Computed values

crystal & system & method & remark & result \\
\hline
otherwise H-covered Si(110) & band of the bend of SiH bonded to Ge and two Si (2 modes per cell) beside the reacting site before the step B2H6(g) → BH3* + BH3(g) (at two bonded surface atoms (bare Ge and bare Ge)), 1.3 nm² cell & r2SCAN+rVV10 & - & harmonic vibrational frequency (intensity-weighted average) 620 cm-1; harmonic frequency with H replaced by D 459 cm-1 \\
amorphous indium gallium oxide with an atomic In:Ga ratio of 1:1 & O atom (bonded to 2 In and 2 Ga; 3.45 Å from the defect) at interstitial H (charge -1; as a hydroxyl; nearest metals In at 2.5 Å, In at 2.5 Å, In at 2.6 Å, In at 2.8 Å and Ga at 3.0 Å) & LAK on r2SCAN geometries & such values missed their lab check; a learned potential made the glass; metals trap two of the electrons, and in HSE06 such forms are almost never as stable as charge +1; includes a lasting rearrangement of the glass & nuclear quadrupole coupling constant C_Q of ¹⁷O 1.57 MHz \\
H-covered AlN(000-1) & neutral As atom on N's site, H on three top atoms in four, 1.00 nm² cell & r2SCAN+rVV10 & includes a rearrangement of the surface; its k-points omit Γ, so the gap may be too wide & highest occupied level of the slab (with As in the top atomic layer (a covered site), relative to vacuum) -4.47 eV; lowest unoccupied level of the slab (with As in the top atomic layer (a covered site), relative to vacuum) -0.94 eV; highest occupied level of the slab (with As in the top atomic layer (a threefold site), relative to vacuum) -4.68 eV; lowest unoccupied level of the slab (with As in the top atomic layer (a threefold site), relative to vacuum) -0.94 eV \\
GaAlAs$_2$:C (P-4m2, [C] = 6.8×10²⁰ cm⁻³, 6.25% of Al sites) & ordered alloy, periodic array of neutral dopants, at the undoped r2SCAN lattice, no spin-orbit coupling & TASK on r2SCAN geometries & not checked against measurements & theoretical mean energy of the in-gap dopant band (majority spin, VBM = 0) 1.32 eV; theoretical bottom of the majority-spin impurity band in the band gap, measured from the valence band maximum 1.07 eV; theoretical energy above E$_v$ of the top of the majority-spin impurity band in the band gap 1.42 eV; fractional occupancy f of the majority-spin impurity band within the gap 98 %; projection of the spin-up (majority) in-gap impurity band onto the C atom 22 %; percentage of the dopant-induced majority-spin band in the gap residing on the atoms next to carbon 40 % \\
bare (110)-oriented surface of rutile-structured TiO$_2$ & N atom (in H3N2; bonded to H and N, and to Ti of the surface; accepting an H bond from O) of the adsorbed product of the step N2H4 → NHNH2* + H* (N2H4 dissociates at a bond to H), coverage 0.87 per nm² & r2SCAN ΔSCF on r2SCAN+rVV10 geometries & not checked against measurements; the product may have lower forms & N 1s binding energy shift relative to N bonded to 2 H and N in gas-phase N$_2$H$_4$ -1.66 eV; initial-state N 1s CLS vs. N with 2 H and one N as nearest neighbors in N$_2$H$_4$ vapor 1.48 eV; N 1s final-state shift vs. N with 2 H and one N as nearest neighbors in N$_2$H$_4$ vapor -3.14 eV \\
zinc blende Zn0.67Mg0.33O with Sr on 16.7% of the cation sites & stress-free, one quasi-random Zn24Mg16Sr8O48 cell & r2SCAN+rVV10 & not checked against measurements & a 4.680 Å \\
Pt-doped Ru(0001)/bcc Ta(110) coincidence interface & one solute atom per 0.76 nm², matched at 6:5 surface cells, rotated by 19.5°, Ta strained by 0.2% and -1.8% & RPBE & not checked against measurements; an idealized interface, with no sites tried inside the Ta & E$_{seg}$ at the most favorable segregation site, relative to a substitutional site in bulk Ru (negative if bound) -0.46 eV \\
gas-phase dissociative ionization e⁻ + MnCp(CO)2(N2) → MnCp(CO)(N2) + CO⁺ + 2 e⁻ & - & ωB97M-V//ωB97X-D3(BJ) & the double hybrid and the other functionals disagree; a ground state's spin is unsure & E$_{th}$ (thermochemical, 0 K) 15.78 eV \\